DFT results

Task: estimate the harmonic transition-state theory on r²SCAN+rVV10//rev-vdW-DF2 result for the reaction Rh(CH3C(O)CHC(CH2)O)* → Rh* + CH3C(O)CHC(CH2)O* on Rh(211) (remark: the same calculation in rev-vdW-DF2 missed its lab check on barriers; the barrier may be far too high, as the path may not begin at the reactant's lowest pose; the slab's lower magnetic state isn't used).
Answer: log10 of the forward rate constant in s⁻¹ (200 °C) 2.5, log10 of the forward rate constant in s⁻¹ (300 °C) 4.3, log10 of the forward rate constant in s⁻¹ (400 °C) 5.7 and log10 of the backward rate constant in s⁻¹ (300 °C, per site at unit coverages) 7.5

Task: estimate the r²SCAN+rVV10 result for P42/nmc-phase Hf₀.₅Zr₀.₅O₂ whose cation sites are 6.25% Er and whose O sites are 1.56% vacant, the vacancies compensating the dopant (clamped to the polar phase's (111) plane at +2% biaxial strain, in its own lowest orientation, one quasi-random Hf15Zr15Er2O63 cell) (remark: the tetragonal cell is distorted, and is tetragonal only on average).
Answer: volume per cation site 34.09 Å³ and mean in-plane stress (positive if tensile) 3.3 GPa

Task: estimate the RPBE//rev-vdW-DF2 result for the reaction CH3F* → CH3* + F* on Si-terminated hexagonal MoSi2(10-11) (remark: not checked against measurements).
Answer: reaction energy (each species adsorbed separately) -1.95 eV

Task: estimate the HISS result for V_O near the SiO₂/Si₃N₄ interface (0.2 Å into the amorphous SiO2 from interface 2, at a site bonded to 2 Si) (remark: one site in one model; a metastable level in HSE06; the defect moves or rebonds away from this site; the same calculation in HSE06 missed its lab check).
Answer: transition level above valence band of amorphous Si3N4 (+2/+1) 0.89 eV and transition level above valence band of amorphous Si3N4 (+1/0) 0.37 eV

Task: estimate the PBEsol ΔSCF on r²SCAN+rVV10 geometries result for an O atom (in C2H8GaHfO3; bonded to H, Hf and Ga) of the adsorbed product of the step Hf-O-H* + GaMe3 → Hf-O-GaMe2* + CH4 (earlier: HfCl4 binds at O-H and loses Cl as HCl, then H2O replaces the grafted group's Cl with OH, releasing HCl (three times)) on OH-terminated α-cristobalite SiO₂(101) bearing 4.9 single Si–OH groups per square nanometer (coverage 0.61 per nm²) (remark: not checked against measurements; the product may have lower forms).
Answer: core-level O 1s binding-energy shift (relative to O bonded to 2 H in gaseous H2O) -1.64 eV

Q: What does rev-vdW-DF2 give for adsorbed NH₂ on the (111) surface of platinum (1.29 nm² cell) (remark: the surface itself rearranges)?
A: The work function (7.8 per nm²) is 3.49 eV and the mean Bader charge per adsorbate (7.8 per nm²) is -0.23 e.

Task: estimate the RPBE on rescaled r²SCAN geometries result for a freestanding 1.69-nm-thick (111)-oriented thin film of PtAl (space group P2₁3, No. 198) (24 atomic layers, unlike faces with the top one Pt-terminated and cut 0.87 Å above the next Al layer, 300 K, current along [10-1]) (remark: not checked against measurements).
Answer: ballistic conductance per width (Fermi level shifted by -0.2 eV) 4.27 G₀/nm, ballistic conductance per width (Fermi level shifted by -0.1 eV) 5.14 G₀/nm, ballistic conductance per width (Fermi level shifted by +0.1 eV) 4.12 G₀/nm and ballistic conductance per width (Fermi level shifted by +0.2 eV) 4.03 G₀/nm

Q: What does HSE06 + Boltzmann transport with a constant mean free path give for antiperovskite Y₃SnC (r2SCAN structure) (remark: the same calculation in r2SCAN missed its lab check)?
A: The apparent carrier density from the size of the mean Hall coefficient at 295 K is 0.836 ×10²² cm⁻³ and the Hall mobility at 295 K per nm of mean free path is 3.40 cm²/(V s).

Task: estimate the r²SCAN+rVV10 result for an isolated slab with 8 metal-atom layers built from bulk P42/nmc Hf₀.₅Zr₀.₅O₂ in the (110) orientation (indexed on a 3.6 × 3.6 × 5.2 Å cell, Hf and Zr in alternate planes, with 2 × (O replaced by 2 F) on each face per 26 Å² cell) (remark: the same calculation in HSE06 missed its lab check; it may have no barrier to the lower form; only metastable; the k-mesh can miss a band edge).
Answer: ionisation energy (from the bulk band edge, face with the higher vacuum level) 8.27 eV and ionisation energy (from the bulk band edge, face with the lower vacuum level) 8.20 eV

Task: estimate the DFT-HSE06 result for a vacancy of O in alpha-quartz GeO2 (space group P3121) (charge +1, spin 1/2, about C1 symmetry, nucleus: Ge with 3 O at 1.76 to 1.77 Å, with the most spin) (remark: this charge is never the stable one; the isotropic part lacks core polarization).
Answer: principal ⁷³Ge hyperfine value (smallest in size) -603 MHz, principal ⁷³Ge hyperfine value (middle in size) -604 MHz and principal ⁷³Ge hyperfine value (largest in size) -670 MHz

Q: What does RPBE-D3//r²SCAN+rVV10 give for MoCl5 adsorbed on 4H-SiC(0001), with one OH on each top Si atom (coverage 1.02 per nm², intact) (remark: not checked against measurements; the gap nearly closes, so it's sensitive to the cell and method; an idealized termination)?
A: The adsorption energy (negative if bound) is -0.44 eV.

Task: estimate the DFT-PBEsol result for wurtzite GaN with Zn on 8.33% of the cation sites and Ti on 8.33% of the cation sites ((0001) film at +2% biaxial strain, one quasi-random Ga40Zn4Ti4N48 cell) (remark: not checked against measurements).
Answer: electromechanical coupling kt² 3.9 %